Computed values

Calculations on hexagonal NiPd$_{5}$ in P-62m with HSE06 yield a calculated band gap of 0.00 eV.
With r2SCAN, we obtain for trigonal MgZn$_{2}$S$_{3}$ in P3m1 a lattice parameter a of 3.868 Å, a c lattice constant of 9.505 Å, a ρ of 3.388 g/cm3, an avg. NN distance r$_{NN}$ of 2.348 Å, a shortest bond length from Mg to its first coordination sphere of 2.399 Å and a d$_{max}$ from Mg to its first coordination shell of 2.449 Å.
With PBEsol, we obtain for hexagonal Zr$_{3}$Ti$_{3}$CoSe$_{2}$ in P-62m a V/N of 16.8 Å³/atom.
With AK13, we obtain for trigonal LiAcSbH in P3m1 an average ε$_{∞}$ of 9.474 and a long-wavelength index of refraction (isotropic average) of 3.078.